{"formula": "α-Al2O3", "sg": "R-3c", "case": "N on O's site, net spin 1 μB at charge +2 and 0 μB at charge +1", "xc": "DD-r2SCAN", "remark": "the spin is unsure; such values missed their lab check", "relaxation energy in charge state +2, from the equilibrium geometry of charge state +1 [eV]": 1.89, "Huang–Rhys factor S for relaxation in charge state +2 from the geometry of charge state +1": 26, "effective phonon energy ħΩ in charge state +2, along the +2/+1 configuration coordinate [meV]": 66, "relaxation energy in charge state +1, from the equilibrium geometry of charge state +2 [eV]": 1.96, "Huang–Rhys factor S for relaxation in charge state +1 from the geometry of charge state +2": 28, "effective phonon energy ħΩ in charge state +1, along the +2/+1 configuration coordinate [meV]": 65}
{"formula": "4H-SiC", "case": "C-Mg pair (C_{Si}–Mg_{Si}), hk configuration on the Si sublattice, M = 2 μB (q = 0) and 1 μB (q = -1), metastable geometry in the -1 charge state", "xc": "HSE06", "remark": "the spin is unsure; such values missed their lab check", "relaxation energy in charge state 0, from the equilibrium geometry of charge state -1 [eV]": 0.31, "Huang–Rhys factor S for relaxation in charge state 0 from the geometry of charge state -1": 4.5, "effective phonon energy ħΩ in charge state 0, along the 0/-1 configuration coordinate [meV]": 59, "relaxation energy in charge state -1, from the equilibrium geometry of charge state 0 [eV]": 0.39, "Huang–Rhys factor S for relaxation in charge state -1 from the geometry of charge state 0": 5.3, "effective phonon energy ħΩ in charge state -1, along the 0/-1 configuration coordinate [meV]": 67}
{"formula": "β-Ga2O3", "sg": "C2/m", "case": "Se on O's site, on the O site with 4 Ga neighbours at a mean 2.01 Å, net spin 1 μB at charge +5 and 0 μB at charge +4", "xc": "HISS", "remark": "it has rearranged away from the named sites; one charge is never the lowest (negative U); an unsure charge correction; such values missed their lab check", "relaxation energy in charge state +5, from the equilibrium geometry of charge state +4 [eV]": 1.33, "Huang–Rhys factor S for relaxation in charge state +5 from the geometry of charge state +4": 37, "effective phonon energy ħΩ in charge state +5, along the +5/+4 configuration coordinate [meV]": 31, "relaxation energy in charge state +4, from the equilibrium geometry of charge state +5 [eV]": 1.58, "Huang–Rhys factor S for relaxation in charge state +4 from the geometry of charge state +5": 41, "effective phonon energy ħΩ in charge state +4, along the +5/+4 configuration coordinate [meV]": 34}
{"formula": "InGaZnO4", "sg": "No. 10", "case": "Hf-F pair (Hf_{In}–F_{i}), cation-ordered model, 6-fold O-coordinated In site, mean neighbour distance 2.19 Å, spin moment 1 μB at charge +1 and 0 μB at charge 0, higher-energy local minimum at charge 0", "xc": "HISS", "remark": "such values missed their lab check", "relaxation energy in charge state +1, from the equilibrium geometry of charge state 0 [eV]": 1.64, "Huang–Rhys factor S for relaxation in charge state +1 from the geometry of charge state 0": 53, "effective phonon energy ħΩ in charge state +1, along the +1/0 configuration coordinate [meV]": 28, "relaxation energy in charge state 0, from the equilibrium geometry of charge state +1 [eV]": 1.81, "Huang–Rhys factor S for relaxation in charge state 0 from the geometry of charge state +1": 55, "effective phonon energy ħΩ in charge state 0, along the +1/0 configuration coordinate [meV]": 30}
{"formula": "monoclinic HfO2", "case": "N-Ta pair (N_{O}–Ta_{Hf}), O site type: 4 × Hf at mean 2.20 Å, spin polarization 0 μB at q = 0 and 1 μB at q = -1", "xc": "HISS", "remark": "such values missed their lab check", "relaxation energy in charge state 0, from the equilibrium geometry of charge state -1 [eV]": 0.96, "Huang–Rhys factor S for relaxation in charge state 0 from the geometry of charge state -1": 16, "effective phonon energy ħΩ in charge state 0, along the 0/-1 configuration coordinate [meV]": 53, "relaxation energy in charge state -1, from the equilibrium geometry of charge state 0 [eV]": 0.92, "Huang–Rhys factor S for relaxation in charge state -1 from the geometry of charge state 0": 16, "effective phonon energy ħΩ in charge state -1, along the 0/-1 configuration coordinate [meV]": 50}
{"formula": "rutile GeO2", "sg": "P42/mnm", "case": "N on O's site, net spin 0 μB at charge +5 and 1 μB at charge +4, in a metastable form at charge +4", "xc": "HISS", "remark": "it has rearranged away from the named sites; the same atoms are lower as another defect; an unsure charge correction; such values missed their lab check", "relaxation energy in charge state +5, from the equilibrium geometry of charge state +4 [eV]": 1.71, "Huang–Rhys factor S for relaxation in charge state +5 from the geometry of charge state +4": 40, "effective phonon energy ħΩ in charge state +5, along the +5/+4 configuration coordinate [meV]": 38, "effective phonon energy ħΩ in charge state +4, along the +5/+4 configuration coordinate [meV]": 43, "free-to-bound emission linewidth at 0 K (hole capture in charge state +4) [eV]": 0.67}
{"formula": "cubic diamond (C)", "case": "O-vacancy pair (O_{C}–V_{C}), spin magnetic moments of 1 and 2 μB in charge states +1 and 0, respectively", "xc": "r2SCAN", "remark": "may be a broken-symmetry spin state; such values missed their lab check", "relaxation energy in charge state +1, from the equilibrium geometry of charge state 0 [eV]": 0.10, "Huang–Rhys factor S for relaxation in charge state +1 from the geometry of charge state 0": 1.2, "effective phonon energy ħΩ in charge state +1, along the +1/0 configuration coordinate [meV]": 86, "relaxation energy in charge state 0, from the equilibrium geometry of charge state +1 [eV]": 0.09, "Huang–Rhys factor S for relaxation in charge state 0 from the geometry of charge state +1": 1.2, "effective phonon energy ħΩ in charge state 0, along the +1/0 configuration coordinate [meV]": 82}
{"formula": "cassiterite (SnO2)", "case": "substitutional Ga impurity at the Sn site (Ga_{Sn}), spin magnetic moments of 1 and 0 μB in charge states 0 and -1, respectively", "xc": "HSE06", "remark": "from an extrapolated curve; such values missed their lab check", "relaxation energy in charge state 0, from the equilibrium geometry of charge state -1 [eV]": 1.08, "Huang–Rhys factor S for relaxation in charge state 0 from the geometry of charge state -1": 33}